Simulation summary

| Crystal | Symmetry | measured | Theory | Result |
|---|---|---|---|---|
| Cu3NbPo4 | P-43m | - | r2SCAN meta-GGA | density 8.20 g/cm³; cohesive energy 3.46 eV/atom |
| lutetium yttrium carbide (Lu2Y2C3) | C2 | - | r²SCAN+rVV10 | density 8.17 g/cm³; energy above competing phases 31 meV/atom; cohesive energy 6.32 eV/atom |
| Co-Ni-Zn compound Co4Ni5Zn | Cmmm | - | r2SCAN meta-GGA | density 9.13 g/cm³; cohesive energy 4.41 eV/atom; states at Fermi level 0.648 per eV per atom |
| ScHf3N5 | Cm | - | r2SCAN meta-GGA | density 9.39 g/cm³; energy above competing phases 4 meV/atom; cohesive energy 7.21 eV/atom |
| SnCN2 | R-3m | - | r²SCAN+rVV10 | density 4.13 g/cm³; energy above competing phases 241 meV/atom; cohesive energy 4.97 eV/atom |
| palladium indium telluride (Pd5InTe2) | I4/mmm | - | r2SCAN meta-GGA | density 9.38 g/cm³; energy above competing phases 135 meV/atom; cohesive energy 3.76 eV/atom; states at Fermi level 0.55 per eV per atom |
| Be4Se3S | Pmn21 | - | r2SCAN meta-GGA | density 3.84 g/cm³; energy above competing phases 14 meV/atom; cohesive energy 4.21 eV/atom |
| CsBa7Ir12O38 | R3 | - | r2SCAN meta-GGA | density 7.82 g/cm³; energy above competing phases 16 meV/atom; cohesive energy 5.09 eV/atom; states at Fermi level 0.31 per eV per atom |
| W3Te2Se4 | Cm | - | r2SCAN meta-GGA | density 8.67 g/cm³; energy above competing phases 22 meV/atom; cohesive energy 4.71 eV/atom |
| Pd5Bi | P-3m1 | - | r2SCAN meta-GGA | density 12.52 g/cm³; energy above competing phases 17 meV/atom; cohesive energy 3.97 eV/atom; states at Fermi level 0.57 per eV per atom |
| vanadium dioxide chloride | Ima2 | VO2Cl (phase not stated): density = 2.29 g/cm³ (293 K, pycnometry) | r²SCAN+rVV10 | density 3.16 g/cm³; cohesive energy 5.02 eV/atom |
| Ni23Ge6Te4 | Amm2 | - | r²SCAN+rVV10 | density 8.94 g/cm³; energy above competing phases 14 meV/atom; cohesive energy 4.70 eV/atom; states at Fermi level 0.32 per eV per atom |
| SnZn2CdLi2S6 | P-4 | - | r2SCAN meta-GGA | density 3.63 g/cm³; cohesive energy 3.32 eV/atom |
| Cr4O5F2 | C2221 | - | r²SCAN+U+rVV10 | density 4.83 g/cm³; energy above competing phases 35 meV/atom |
| lithium chromium nitride (LiCr4N5) | R-3m | - | r2SCAN meta-GGA | density 5.33 g/cm³; energy above competing phases 73 meV/atom; cohesive energy 4.68 eV/atom; states at Fermi level 0.54 per eV per atom |
| indium hafnium oxide (In2HfO5) | Pnma | - | r2SCAN meta-GGA | density 7.91 g/cm³; energy above competing phases 109 meV/atom; cohesive energy 5.64 eV/atom |
| silver niobium fluoride (AgNb3F18) | R-3 | - | r²SCAN+rVV10 | density 4.09 g/cm³; energy above competing phases 17 meV/atom; cohesive energy 4.74 eV/atom |
| silver vanadium chloride (Ag6VCl8) | Fm-3m | - | r²SCAN+rVV10 | density 4.97 g/cm³; energy above competing phases 23 meV/atom; cohesive energy 3.17 eV/atom |
| MoSi14PN32 | P1 | - | r2SCAN meta-GGA | density 4.48 g/cm³; energy above competing phases 461 meV/atom; cohesive energy 5.22 eV/atom |
| BaOs4Al4 | P4/nmm | - | r2SCAN meta-GGA | density 10.66 g/cm³; energy above competing phases 182 meV/atom; cohesive energy 5.67 eV/atom; states at Fermi level 0.62 per eV per atom |
| La5Sn3 | P63/mcm | - | r2SCAN meta-GGA | density 6.27 g/cm³; energy above competing phases -10 meV/atom; cohesive energy 4.51 eV/atom; states at Fermi level 0.56 per eV per atom |
| MgAl15Hf7O40P | Pm | - | r²SCAN0 | density 5.55 g/cm³ |
| PtGeSi | F-43m | - | r2SCAN meta-GGA | density 9.59 g/cm³; energy above competing phases 145 meV/atom; cohesive energy 5.06 eV/atom; states at Fermi level 0.33 per eV per atom |
| InPt2Co15Ag15SbO38 | P3 | - | r²SCAN+U+rVV10 | density 7.69 g/cm³; energy above competing phases 58 meV/atom |